Calculated properties

| Crystal | Space group | Theory | Incompressibility [GPa] |
|---|---|---|---|
| orthorhombic CdHg4Se3Te2 | No. 44 | Stillinger-Weber (force field) | 47 |
| cubic Na2PRb | No. 225 | MACE-MPA-0+D3(BJ) (machine-learned potential) | 32 |
| Cu2InGaW4O16 | C2 | MACE-MPA-0 (machine-learned potential) | 121 |
| rhombohedral Al5As2P2Sb | No. 160 | MACE-MPA-0 (machine-learned potential) | 80 |